| formula | symmetry | case | method | remark | result |
|---|---|---|---|---|---|
| CsTiP2O7 | P21/c | - | r²SCAN+U | without LO-TO splitting | highest zone-center phonon 1229 cm⁻¹ |
| BiSbTe3 | P2/m | Te 3d core level, reference: NiTe2, in space group 164 | r²SCAN | - | binding energy from the valence band top 572.31 eV; binding energy shift -0.31 eV; initial state part of the shift -0.60 eV; screening part of the shift 0.29 eV |